low-density a-SiO2, reaction Si-O + NH3 → Si-NH2 + H-O of one molecule with one Si-O bond, mean value for 3 representative bonds / r2SCAN on r2SCAN+rVV10 geometries (remark: barely checked against measurements; the glass is a bond-switching model; probably about 0.2 eV too low, to judge by coupled cluster on molecules) / transition-state energy (relative to the free gas and the empty glass) 1.95 eV
MgCp2 adsorbed on hydroxylated monoclinic HfO2(001), with 7.6 bridging OH per nm², molecular adsorption, coverage 0.95 nm⁻² / ωB97M-V//r2SCAN+rVV10 (remark: not checked against measurements; partly dissociated, with a bond stretched by over 18%) / adsorption energy (negative if bound) -1.31 eV
SiCl3CH3* → SiCl2CH3* + Cl* on the Si/Ti-terminated C54-TiSi2(131) surface (lattice parameters a < b < c) / harmonic transition-state theory on optB88-vdW//rev-vdW-DF2 (remark: the same calculation in rev-vdW-DF2 missed its lab check on barriers) / log10 of the forward rate constant in s⁻¹ (200 °C) 9.7 / log10 of the forward rate constant in s⁻¹ (300 °C) 10.2 / log10 of the forward rate constant in s⁻¹ (400 °C) 10.5 / log10 of the backward rate constant in s⁻¹ (300 °C, per site at unit coverages) -8.5 / log10 of the reaction probability per collision from the gas (300 °C) 0.0
the reaction NH3* → NH2* + H* on Ru(10-15) precovered with 0.6 cymene per nm², 1.69 nm² cell, cymene: p-cymene / optB88-vdW//rev-vdW-DF2 (remark: the same calculation in rev-vdW-DF2 missed its lab check on clean surfaces' barriers; the barrier may be too high, as the path starts above the reactants' lowest state; the search may have missed a lower arrangement of the layer; any barrier to entering the layer is left out) / energy of the transition state relative to the gas-phase reactant -0.34 eV